Calculations on the reaction O-Pd(acac)* + N2H4 → O-Pd(NHNH2)* + Hacac (co-reactant's ligand exchange; following O-H* + Pd(acac)2 → O-Pd(acac)* + Hacac; the grafted Pd is bonded to one O and one OH of the surface) on α-cristobalite SiO2(101) surface with 4.9 single silanol groups/nm² (slab area 1.63 nm² per cell) with HSE06-D3(BJ)//r2SCAN+rVV10 (remark: r2SCAN+rVV10 missed its lab check on barriers; a barrierless path may exist; its electronic state is in doubt; the path ends above the lowest product, and the step's own rise may be far lower) yield an overall activation energy (maximum energy increase from any state to any later state, including desorption) of 2.78 eV.
Calculations on Si on Hf's site next to Ta on Hf's site in monoclinic HfO2 (P21/c) (charge 0, spin 1/2, about C1 symmetry) with r2SCAN on HSE06 geometries yield a net unpaired spin on all hafnium atoms combined of 0.04 electrons, a net unpaired spin on all oxygen atoms combined of 0.34 electrons, a net unpaired spin on all silicon atoms combined of 0.60 electrons and a net unpaired spin on all tantalum atoms combined of 0.02 electrons.